Computed values

Q: What does HSE06 (cutoff ev: 520, free layers: 2, k points: 12, layers: 4) give for oxygen chemisorbed on a one-atom-thick technetium overlayer on platinum on the (111) face of palladium?
A: The O adsorption energy at 1/4 ML is -3.96 eV and the change in work function at 1/4 ML is -0.09 eV.

Q: What does HSE06 give for the Si⁰–Si²⁺–O diffusion pathway for oxygen at the interface between (001) silicon and SiO2 (charge state +1, model B, entry 28: Si–Si = 2.36 Å, Si–O–Si = 143°)?
A: The migration barrier is 6.07 eV.